r2SCAN+rVV10 gives the (110) surface of cubic K3AlF6 (remark: about 0.9 eV less on a face of like energy; a learned potential puts a cut that couldn't be used 0.05 J/m² lower; the crystal distorts in a learned potential) an electron affinity at the semilocal level of 0.76 eV and an IE (semilocal DFT) of 8.19 eV.
r2SCAN+rVV10 predicts that the (001) surface of tetragonal CuIn3P2S2 in P-4m2 has an electron affinity at the semilocal level of 4.87 eV and an IE (semilocal DFT) of 5.18 eV.
RPBE predicts that the (001) surface of LiCu3Si in Cmcm has a *CO adsorption energy ΔE from RPBE of -0.50 eV.
r2SCAN meta-GGA predicts that AgHg2GaTe4 in I-42m has an ε_∞ (r2SCAN) of 12.90.
r2SCAN+rVV10 gives Pb4Sn11VTe16 in Cm a density of 6.87 g cm⁻³, an E_hull (compound itself excluded from the hull) of 28 meV/atom, an energy of cohesion of 3.31 eV atom⁻¹ and a DOS at E_F of 0.00 per eV per atom.
r2SCAN meta-GGA predicts that the (01-18) surface of rhombohedral Y2CoNi5 in R3m has a surface energy γ of 1.83 J/m2.
r2SCAN+rVV10 gives orthorhombic La2ZnO4 in Pnma a formation enthalpy of -3.09 eV atom⁻¹.
r2SCAN+rVV10 gives WAl6 in Cmcm a formation enthalpy of -0.01 eV atom⁻¹.